First-principles data

At the LDA level, TaV2W3 in Cmmm, no. 65 (+1.5% uniaxial strain along [100]) shows a longest distance from V to its first shell of neighbours of 3.147 Å and a mean transverse strain of -0.502 %.